First-principles data

formula  space group  method  result
GeAs2Te4  R-3m  the study of doping limits (r²SCAN+rVV10, against HSE06's band edges)  n-type Fermi-level pinning position below the conduction band edge 0.50 eV; p-type doping limit relative to the valence band maximum -0.12 eV; lesser of the p-type doping limit above E_V and the n-type doping limit below E_C -0.12 eV
AlAgTeS  I2_12_12_1  the study of doping limits (r²SCAN, against HSE06's band edges)  n-type Fermi-level pinning position below the conduction band edge 0.76 eV
Sr3Ta4O12F2  R-3m  the study of doping limits (r²SCAN, against HSE06's band edges)  n-type Fermi-level pinning position below the conduction band edge 0.30 eV; p-type doping limit relative to the valence band maximum 2.36 eV
BeHg3Te4  P-43m  the study of doping limits (r²SCAN+rVV10, against HSE06's band edges)  n-type Fermi-level pinning position below the conduction band edge 0.11 eV; p-type doping limit relative to the valence band maximum -0.44 eV; lesser of the p-type doping limit above E_V and the n-type doping limit below E_C -0.44 eV